DFT results

compound; space group; case; functional; remark; vertical photoionization energy (hole release from charge +3) [eV]
hexagonal La2O3; P-3m1; C incorporated on the La sublattice, net spin 2 μB at charge +3 and 1 μB at charge +2; HSE06; "the same atoms are lower as another defect; the host also self-traps holes; such energies were too low in their lab check"; 1.68